Computed values

## GeLi$_4$S$_6$Si [Cm], +3% biaxial strain in the (001) plane
SOGGA results
mean atomic volume: 19.9 Å³ per atom